Simulation summary

* hexagonal CsLaTi2S6 (space group P-6m2, No. 187): r2SCAN meta-GGA density of states N(E) averaged over approximately E_F ± 0.2 eV 0.206 states/eV per atom
* tetragonal La2MnAlO6 (space group P4/mmm, No. 123), at a pressure of 2.5 GPa: DFT (PBE) (remark: doubtful) density of states N(E) averaged over approximately E_F ± 0.2 eV 0.170 states/eV per atom, spin polarization around the Fermi energy -35.58 %, max. atomic spin moment m_s 3.134 μ_B
* Ca2HfRuO6 (space group C2/m), on the lattice of Sr2HfRuO6: DFT (PBE) density of states N(E) averaged over approximately E_F ± 0.2 eV 0.344 states/eV per atom, spin polarization around the Fermi energy -99.93 %, max. atomic spin moment m_s 1.423 μ_B
* tetragonal NiRu (space group P4/mmm, No. 123): DFT (PBE) density of states N(E) averaged over approximately E_F ± 0.2 eV 1.431 states/eV per atom, avg. Fermi velocity v_F 3.551 10⁵ m/s
* monoclinic MoSn2S6 (space group C2/m, No. 12): optB88-vdW density of states N(E) averaged over approximately E_F ± 0.2 eV 0.460 states/eV per atom, spin polarization around the Fermi energy 39.27 %, max. atomic spin moment m_s 0.500 μ_B
* SnCuO2 (space group Pm), at 1.5 GPa: rev-vdW-DF2 density of states N(E) averaged over approximately E_F ± 0.2 eV 0.283 states/eV per atom, avg. Fermi velocity v_F 3.694 10⁵ m/s
* tetragonal CdCuO2 (space group P4/mmm, No. 123): DFT (PBEsol) density of states N(E) averaged over approximately E_F ± 0.2 eV 0.188 states/eV per atom, avg. Fermi velocity v_F 6.247 10⁵ m/s, G_VRH 44.42 GPa, VRH-averaged elastic modulus E 121.5 GPa, C11 316.3 GPa, C12 191.2 GPa
* monoclinic Ti2SiGe (space group C2/m, No. 12), applied [001]–[010] shear of +3.6%: DFT (PBEsol) density of states N(E) averaged over approximately E_F ± 0.2 eV 0.573 states/eV per atom, avg. Fermi velocity v_F 3.666 10⁵ m/s, E(ε) − E(0) 2.734 meV per atom, shear stress τ 1.791 GPa
* monoclinic ZrTiWSi6 (space group P2, No. 3): optB88-vdW density of states N(E) averaged over approximately E_F ± 0.2 eV 0.258 states/eV per atom
* TiV (space group P-6m2): DFT (PBE) density of states N(E) averaged over approximately E_F ± 0.2 eV 1.738 states/eV per atom, avg. Fermi velocity v_F 2.477 10⁵ m/s
* orthorhombic Au3Ag3Bi2 (space group Pmm2, No. 25), with the lattice vectors of Au3Ag3Sn2: DFT (PBEsol) density of states N(E) averaged over approximately E_F ± 0.2 eV 0.335 states/eV per atom
* fcc Ir (space group Fm-3m, No. 225): DFT (PBE) density of states N(E) averaged over approximately E_F ± 0.2 eV 0.952 states/eV per atom, avg. Fermi velocity v_F 7.673 10⁵ m/s, G_VRH 220.9 GPa, VRH-averaged elastic modulus E 547.8 GPa, C11 585.0 GPa, C12 233.5 GPa [experimental value: shear modulus 210 GPa (fcc), Young's modulus 510 GPa (298 K, annealed), C11 599.47 GPa (single crystal, 298 K), C12 242 GPa (single crystal, 300 K)]
* LiMgPtSn (space group F-43m): DFT (PBEsol) density of states N(E) averaged over approximately E_F ± 0.2 eV 0.268 states/eV per atom, avg. Fermi velocity v_F 9.720 10⁵ m/s, G_VRH 45.62 GPa, VRH-averaged elastic modulus E 118.4 GPa, C11 125.5 GPa, C12 83.59 GPa
* tetragonal CoNiC2 (space group P4/mmm, No. 123), with the lattice vectors of CoNiB2: DFT (PBE) density of states N(E) averaged over approximately E_F ± 0.2 eV 0.600 states/eV per atom, avg. Fermi velocity v_F 4.600 10⁵ m/s, spin polarization around the Fermi energy -11.80 %, max. atomic spin moment m_s 0.719 μ_B
* cubic HfSc3N4 (space group Pm-3m, No. 221), +3% uniaxial deformation along [001]: WC density of states N(E) averaged over approximately E_F ± 0.2 eV 0.150 states/eV per atom
* hexagonal Tl2VCS (space group P-6m2, No. 187): DFT-LDA density of states N(E) averaged over approximately E_F ± 0.2 eV 0.686 states/eV per atom, max. atomic spin moment m_s 0.018 μ_B
* monoclinic Ge2In2STe4 (space group Cm, No. 8): DFT (PBEsol) density of states N(E) averaged over approximately E_F ± 0.2 eV 0.301 states/eV per atom
* trigonal Ag2CuSn (space group P3m1, No. 156), at a pressure of 5 GPa: DFT-LDA density of states N(E) averaged over approximately E_F ± 0.2 eV 0.338 states/eV per atom
* fcc Ag: revPBE+D3(BJ) density of states N(E) averaged over approximately E_F ± 0.2 eV 0.257 states/eV per atom, avg. Fermi velocity v_F 14.49 10⁵ m/s
* monoclinic Ag2PbGeS4 (space group C2/m, No. 12): DFT-LDA density of states N(E) averaged over approximately E_F ± 0.2 eV 0.330 states/eV per atom
* Sr2TiNbO6 (space group P4/mmm), +2.25% shear strain between [110] and [001]: DFT (PBE) density of states N(E) averaged over approximately E_F ± 0.2 eV 0.212 states/eV per atom
* rhombohedral NbCr4C5 (space group R-3m, No. 166): rev-vdW-DF2 density of states N(E) averaged over approximately E_F ± 0.2 eV 0.764 states/eV per atom, spin polarization around the Fermi energy 34.51 %, max. atomic spin moment m_s 1.395 μ_B
* 1T-NbSe2, under biaxial strain of -1% in the (0001) plane: GFN1-xTB (tight binding) density of states N(E) averaged over approximately E_F ± 0.2 eV 1.177 states/eV per atom, avg. Fermi velocity v_F 2.196 10⁵ m/s
* hexagonal Au2In (space group P6_3/mmc, No. 194): r2SCAN meta-GGA density of states N(E) averaged over approximately E_F ± 0.2 eV 0.250 states/eV per atom